AsInSe₃ (#148) by r2SCAN+rVV10 => bulk modulus B_0 33 GPa
magnesium titanium nitride MgTi₂N₃ (#12) by DFT (r2SCAN) => bulk modulus B_0 247 GPa
CuO₆PdSi₂ (#51) by r2SCAN+U+rVV10 => bulk modulus B_0 55 GPa
barium nickel oxide Ba₄Ni₃O₁₀ (#64) by DFT (r2SCAN) => bulk modulus B_0 108 GPa
magnesium iron vanadium oxide MgFe₅V₆O₂₄ (#1) by r2SCAN+U => bulk modulus B_0 96 GPa
actinium tantalum nitride Ac₃Ta₃N₈ (#127) by DFT (r2SCAN) => bulk modulus B_0 193 GPa
AsCd₂Se₂Y (#164) by r2SCAN+rVV10 => bulk modulus B_0 59 GPa
Au₂MnO₆Te (#5) by r2SCAN+U => bulk modulus B_0 89 GPa
Ca2As2O7 (C2) by DFT (r2SCAN) => bulk modulus B_0 88 GPa
trechmannite (AgAsS₂) by r2SCAN+rVV10 => bulk modulus B_0 38 GPa
Ti7O9 (C2/m) by r2SCAN+U => bulk modulus B_0 166 GPa
KB4CN3 (P63/mmc) by DFT (r2SCAN) => bulk modulus B_0 94 GPa